DFT results

compound, system, method, remark, spin-up resistance-area product [fΩ m²], spin-down specific resistance [fΩ m²]
fcc Rh Σ5 (210)[001] symmetric tilt grain boundary with Co segregant, "substitutional solute on the Rh site, 3.1 atoms nm⁻²", LDA + Landauer transport, the same calculation in r2SCAN missed its lab check on pure metals' clean boundaries; what a magnetic solute adds depends strongly on the functional; may not be converged, 0.796, 0.749